At the PBEsol level, GaIn$_{5}$N$_{3}$Sb$_{3}$ (space group Pmm2) shows a V/N of 23 Å3/atom.